First-principles data

| Crystal | Space group | Case | Functional | Remark | Result |
|---|---|---|---|---|---|
| WRe3Te8 | Imm2 | - | rev-vdW-DF2 | - | calculated bandgap energy 0.00 eV |
| PbGeO2 | P4/nmm, no. 129 | - | DFT (LDA) | - | calculated bandgap energy 1.18 eV |
| Mg4SSeTe2 | Amm2, no. 38 | - | DFT-PBEsol | - | calculated direct band gap 1.712 eV |
| Sn2GeSi3N8 | Pm, no. 6 | -2% (010) biaxial strain | DFT-PBE | - | unit-cell parameter a 7.912 Å; length of lattice vector b 3.140 Å; length of lattice vector c 7.916 Å; mass density 4.844 g/cm3; mean NN distance 1.788 Å; shortest N nearest-neighbour distance 1.708 Å |
| LaMoP3 | Ama2 | at 2 GPa | DFT-PBEsol | - | unit-cell parameter a 4.153 Å; length of lattice vector b 14.31 Å; length of lattice vector c 7.336 Å; mass density 4.995 g/cm3; mean NN distance 2.447 Å; shortest P nearest-neighbour distance 2.338 Å |
| CsCl-type RuSi | Pm-3m, no. 221 | - | DFT-r2SCAN | - | N(E) within ~0.2 eV of EF 0.109 states/eV per atom |
| perovskite-type Rh3GdB | - | - | MACE-MPA-0 (machine-learned potential) | - | ΔEf -0.77 eV/atom |
| ordered SnS1.5Se0.5 | P-3m1, no. 164 | - | PBE+D3(BJ) | doubtful: it relaxed to a cell whose proportions differ from the given one's by over 8% | N(E) within ~0.4 eV of EF 0.343 states/eV per atom |
| MnI2 | - | sheet, +2% uniaxial strain along a shortest lattice vector | DFT-PBEsol | - | unit-cell parameter a 4.125 Å; length of lattice vector b 6.999 Å; mean NN distance 2.853 Å; out-of-plane distance between the outermost atoms 3.239 Å; shortest I nearest-neighbour distance 2.853 Å; distance from I to its farthest first-shell neighbor 2.864 Å |
| VTaN2 | Pmm2, no. 25 | - | DFT-r2SCAN | doubtful | N(E) within ~0.2 eV of EF 0.071 states/eV per atom |
| Co3IrGeSi3 | R3, no. 146 | - | SevenNet-0 (machine-learned potential) | without LO-TO splitting | highest-frequency Γ mode without LO–TO splitting 366 1/cm |
| SnZrS4 | P-4m2, no. 115 | - | DFT-PBEsol | - | ΔEf -0.92 eV/atom |